First-principles data

Compound, Case, Functional, Remark, "ΔE_seg, most stable site, referenced to the like site in bulk NiSi (negative for binding) [eV]"
Cl on the Si site at the (101) twin boundary in MnP-type NiSi, 0.99 solute atoms/nm², RPBE, not checked against measurements; a lower structure may exist, -0.56